DFT results

## InGaZnO4 in a low-density amorphous state at 5.24 g/cm³, O atom (neighbours Ga at 1.87 Å (which has 4 O), Ga at 1.88 Å (4 O), In at 2.20 Å (5 O)), non-defective cell, melt-quench realization 8, spectrum broadened by 1 eV, photon energies calibrated using the experimental ZnO peak
r2SCAN with a full core hole results
remark: not checked against measurements; a learned potential made the glass
absolute height of the 1st of 3 peaks in the oxygen K-edge absorption spectrum: 1.12 Mb
X-ray absorption cross-section σ at the 2nd of 3 O K-edge peaks: 0.80 Mb
σ_abs at the 3rd of 3 O K-edge peaks: 0.40 Mb

## amorphous oxide of In and Zn in the atomic ratio 1:2, O atom (neighbours Zn at 1.93 Å (which has 4 O), Zn at 1.97 Å (4 O), Zn at 1.97 Å (4 O), In at 2.20 Å (5 O); 2.74 Å from the defect) at an O vacancy (charge 0; the missing O was bonded to 2 In and 2 Zn; nearest metals Zn at 1.7 Å, In at 2.1 Å, In at 2.1 Å, Zn at 2.7 Å and Zn at 3.3 Å), broadening of 1 eV, energy axis shifted so the ZnO peak matches experiment
r2SCAN with half a core hole results
remark: not checked against measurements; a learned potential made the glass; it may ionize in a larger cell
absolute height of the 1st of 3 peaks in the oxygen K-edge absorption spectrum: 1.01 Mb
X-ray absorption cross-section σ at the 2nd of 3 O K-edge peaks: 0.47 Mb
σ_abs at the 3rd of 3 O K-edge peaks: 0.46 Mb